First-principles data

Crystal, Case, Method, Remark, Result
MoO2Br2 + H2O2 → MoO2(OOH)Br + HBr (gas-phase protonolysis), -, CCSD(T)//ωB97X-D3(BJ), the same calculation in ωB97M-V missed its lab check on transition metals' reaction enthalpies, reaction enthalpy at 298 K 19.4 kJ/mol
gas-phase reaction Al(CH3CH(CH3)O)(CH3)2 + Si(NH2)4 → Al(CH3CH(CH3)O)(CH3)(NH2) + Si(CH3)(NH2)3, second reactant: a molecular model of an amino group; surface modeled: silicon nitride, PBE0-D3(BJ)//ωB97X-D3(BJ), "not checked against measurements; the pair has a much lower bound form, so the molecule may stay on the site instead", reaction enthalpy at 298 K -20.0 kJ/mol
the gas-phase reaction Zr(MeCp)(NMe2)3 → Zr(MeCp)H(NMe2)2 + MeN=CH2, -, r²SCAN-D4//PBE0-D3(BJ), not checked against measurements, reaction enthalpy at 298 K 183.3 kJ/mol
gas-phase reaction Ti(MeCp)(OiPr)3 → Ti(MeCp)(OH)(OiPr)2 + propene, -, PBE0-D3(BJ), not checked against measurements, reaction enthalpy at 298 K 82.5 kJ/mol; reaction entropy at 298 K and 1 bar 181 J/(mol K)